Computed values

Task: estimate the r²SCAN result for Na at the Y position (Na$_{\mathrm{Y}}$) in M'-type O$_{4}$TaY (1 of 4 replaced).
Answer: substitution energy E$_{sub}$ 10.17 eV

Task: estimate the LDA result for Pb at the Sn position (Pb$_{\mathrm{Sn}}$) in CuNiSn$_{2}$ (P$\bar{3}$m1, No. 164) (1 of 18 replaced) (remark: doubtful: it includes the strain energy of another functional's geometry).
Answer: substitution energy E$_{sub}$ 0.46 eV

Q: What does HSE06 give for As at the Se position (As$_{\mathrm{Se}}$) (5-fold site) in BaSe$_{3}$ (Cmcm, No. 63) (1 of 24 replaced) (remark: doubtful: it includes the strain energy of another functional's geometry)?
A: The substitution energy E$_{sub}$ is 1.53 eV.

Task: estimate the HSE06 result for Hg at the Zn position (Hg$_{\mathrm{Zn}}$) in Cs$_{3}$H$_{5}$Zn (I4/mcm, No. 140) (1 of 4 replaced).
Answer: substitution energy E$_{sub}$ 0.74 eV

Q: What does PBEsol give for Sn at the Sb position (Sn$_{\mathrm{Sb}}$) in BiSbTe (Pnma, No. 62) (1 of 8 replaced)?
A: The substitution energy E$_{sub}$ is 0.24 eV.

Task: estimate the PBEsol result for Lu at the Ba position (Lu$_{\mathrm{Ba}}$) in Ba$_{2}$LaNbO$_{6}$ (C2/m, No. 12) (1 of 6 replaced).
Answer: substitution energy E$_{sub}$ 0.89 eV

Q: What does r²SCAN give for Co at the Fe position (Co$_{\mathrm{Fe}}$) (site 2 of 2) in 6H-BaFeO$_{3}$ (1 of 6 replaced)?
A: The substitution energy E$_{sub}$ is 0.88 eV.

Task: estimate the HSE06 result for Co at the Ga position (Co$_{\mathrm{Ga}}$) in GaN (1 of 18 replaced) (remark: doubtful: it includes the strain energy of another functional's geometry).
Answer: substitution energy E$_{sub}$ 2.52 eV

Q: What does PBEsol give for O at the N position (O$_{\mathrm{N}}$) (next to 1 Hf, 3 Nb and 2 Zr) in HfN$_{4}$Nb$_{2}$Zr (P$\bar{1}$, No. 2) (1 of 16 replaced)?
A: The substitution energy E$_{sub}$ is -1.21 eV.

Q: What does MS-B86bl give for Au at the Ni position (Au$_{\mathrm{Ni}}$) in AlHfNiPd (P6$_{3}$mc, No. 186) (1 of 8 replaced) (remark: doubtful: it includes the strain energy of another functional's geometry)?
A: The substitution energy E$_{sub}$ is -0.18 eV.

Q: What does r²SCAN give for Pb at the In position (Pb$_{\mathrm{In}}$) (9-fold site) in AuCoIn$_{3}$ (P3m1, No. 156) (1 of 18 replaced)?
A: The substitution energy E$_{sub}$ is 0.87 eV.

Task: estimate the PBEsol result for Ga at the Ge position (Ga$_{\mathrm{Ge}}$) in GeO$_{8}$P$_{2}$Sr (C2/m, No. 12) (1 of 4 replaced).
Answer: substitution energy E$_{sub}$ 1.20 eV